Calculated properties

Q: What does RPBE//rev-vdW-DF2 give for the reaction NH* → H* + N* on Rh(211) precovered with 9.4 NH per nm² (1.07 nm² cell)?
A: The activation barrier from the adsorbed reactant is 1.03 eV and the energy of the transition state less that on the clean surface, both relative to the gas is 1.33 eV.

Task: estimate the rev-vdW-DF2 result for the CHCCHC/Ir(100) adsorption system (remark: this method missed its lab check).
Answer: formation energy (against CH4(g) and H2(g)) 3.52 eV

Task: estimate the r²SCAN ΔSCF result for a pair made of substitutional sulfur on the carbon site and a hydrogen interstitial in 4H-SiC (4H polytype, charge +1, on the C site with 4 Si at 1.89 Å, atom: Si with 1 H at 1.50 Å, 3 C at 1.86 Å and 1 S at 2.34 Å, 1.5 Å from the defect) (remark: such values missed their lab check; the frozen core may make Si's shifts 10 to 20% too large).
Answer: core-level Si 2p binding-energy shift (relative to the same site in the perfect crystal) 0.12 eV, core-level Si 2p binding-energy shift (relative to the mean over Si's sites in the perfect crystal) 0.14 eV, initial-state part of the Si 2p shift (relative to the same site in the perfect crystal) 0.19 eV and final-state (screening) part of the Si 2p shift (relative to the same site in the perfect crystal) -0.07 eV

Task: estimate the harmonic transition-state theory on optB88-vdW//rev-vdW-DF2 result for the reaction Si2H6* → SiH3SiH2* + H* on Si-terminated CoSi2(111) precovered with 2.7 Me-amd per nm² (1.49 nm² cell, Me-amd: N,N'-dimethylacetamidinate) (remark: the same calculation in rev-vdW-DF2 missed its lab check on clean surfaces' barriers; the layer has a lower arrangement that the search missed).
Answer: log10 of the forward rate constant in s⁻¹ (200 °C) 2.1, log10 of the forward rate constant in s⁻¹ (300 °C) 3.7, log10 of the forward rate constant in s⁻¹ (400 °C) 4.9 and log10 of the reaction probability per collision from the gas (300 °C, if the layer doesn't block it) -3.6

Task: estimate the r²SCAN on HSE06 geometries result for Hg on Mg's site in MgO (Fm-3m) (charge +1, spin 1/2, about D4h symmetry, nucleus: Mg with 6 O at 2.05 to 2.10 Å, 4.26 Å from the atom with the most spin, mean of 4 alike) (remark: the isotropic part lacks core polarization).
Answer: isotropic ²⁵Mg hyperfine coupling a -0.87 MHz and axial ²⁵Mg hyperfine coupling b (A∥ = a + 2b) -0.47 MHz

Task: estimate the HSE06 on r²SCAN geometries result for Zn2SnO4 (P4122) with Ta at 1.5×10²¹ cm⁻³ on 6.25% of Zn sites (neutral dopants periodically arranged on sites of symmetry 1 with 6-fold oxygen coordination, undoped lattice constants from r2SCAN, SOC omitted) (remark: not checked against measurements).
Answer: shift of the valence band edge on doping (aligned at the host's cores) -0.090 eV, spectral weight kept by the valence band edge 82 %, share of the valence band edge on Ta 0.3 % and spin splitting of the valence band edge (minority minus majority) 0.009 eV

Q: What does ωB97M-V/SMD//B3LYP-D4 give for Si–N bond cleavage in SiF3-NHCH3 (a cluster model of SiCN) by HF2⁻ in aqueous solution (3 added explicit waters, c(etchant) = 1 mol/L, along the associative path) (remark: this method missed its lab check; the change with temperature is unreliable; ωB97M-V's Si-N barriers are far below those from measured etch rates)?
A: The Gibbs energy barrier at 80 °C (largest rise from the reactants or any minimum reached first) is 58.9 kJ/mol and the log10 of the Eyring rate per bond in s⁻¹ (80 °C, 1 mol/L of etchant) is 4.2.

Q: What does r²SCAN+rVV10 give for a free-standing ZrO2 slab (parent phase: polar orthorhombic Pca21, orientation: (111), cation layers: 5) (polarization along c, NH substituted for O on both surfaces, 2 per surface per 46 Å² cell) (remark: not checked against measurements; includes the effect of the field from its faces' net charge)?
A: The excess stress per face perpendicular to the cell's 7.17 Å edge (positive if tensile) is 3.18 N/m and the magnitude of the shear excess stress per face along the cell's 7.17 Å edge is 0.08 N/m.

Task: estimate the TASK result for Ga on As's site near the interface of pseudomorphic Al0.25Ga0.75As on GaAs(001) (0.9 Å into the GaAs from interface 1, at a site bonded to 4 Ga) (remark: one site in one model; not converged with the cell's size; the same calculation in HSE06 missed its lab check).
Answer: effective correlation energy U (charge +1) 0.31 eV, effective correlation energy U (charge 0) 0.37 eV and effective correlation energy U (charge -1) 0.44 eV

Q: What does r²SCAN+rVV10//rev-vdW-DF2 give for HCOOH* + F* → HCOO* + HF* over Ru(0001) at an F precoverage of 11.8 per nm² (surface cell area 1.02 nm²) (remark: not checked against measurements; an adsorbed state may be short-lived)?
A: The reaction energy (each species adsorbed separately) is -0.44 eV.

Q: What does r2SCAN meta-GGA give for interstitial vanadium diffusion in orthorhombic nickel silicide (NiSi) (Pnma) (cell setting with b < a < c) (remark: not checked against measurements)?
A: The migration barrier (along [010]) is 2.40 eV, the upper bound on the migration barrier (within the (001) plane) is 2.71 eV, the upper bound on the migration barrier (in all three dimensions) is 2.75 eV, the solution energy at the highest saddle (against bulk V) is 4.15 eV, the energy of the true interstitial above the lowest form, where it takes a host atom's site is 1.98 eV and the migration barrier as a true interstitial, never resting on a host atom's site is 0.73 eV.

Q: What does DFT (PBEsol) give for Sc at the Σ13(431)[-111] symmetric tilt GB in bcc Mo (segregant areal density 0.99 nm^-2) (remark: the same calculation in r2SCAN missed its lab check)?
A: The segregation energy from its most stable site in bulk Mo (negative if bound) (most stable site) is -0.66 eV.

Q: What does RPBE//r²SCAN+rVV10 give for the reaction Zr(acnac)* + Hacnac(g) → Zr(acnac)2* + H* (on O) (acnac = 4-iminopent-2-en-2-olate) at a top Zr atom (originally bonded to 6 O) on bare monoclinic ZrO2(-111) (1.33 nm² cell) (remark: not checked against measurements; a state may be metastable)?
A: The reaction energy of the ligand's uptake is 0.07 eV.

Q: What does r2SCAN meta-GGA give for an O atom (neighbours Ga at 1.86 Å (which has 4 O), Zn at 1.89 Å (4 O), In at 2.15 Å (6 O)) in amorphous phase of In-Ga-Zn-O with 2:1:3 cation stoichiometry (pristine structure from quench run 6) (remark: not checked against measurements; a learned potential made the glass)?
A: The initial-state O 1s binding-energy shift (relative to its element's mean in the defect-free film) is 0.23 eV.

Task: estimate the r²SCAN + T-matrix and Boltzmann transport result for La on Al's site in AlSb (F-43m) (neutral, La relaxed off the site, like an interstitial beside a vacancy, 1e20 defects/cm³) (remark: this method missed its lab check; rough, as an atom is too loosely held to be harmonic).
Answer: reduction of the lattice thermal conductivity at 300 K 78 % and added thermal resistivity at 300 K 58 m K/kW

Q: What does binary-encounter-Bethe (BEB) theory on G0W0 levels//ωB97X-D3(BJ) give for gaseous TeH(SiH3) (name: hydrido(silyl)tellurium) (remark: not checked against measurements)?
A: The electron energy at the peak of the ionization cross section is 53 eV.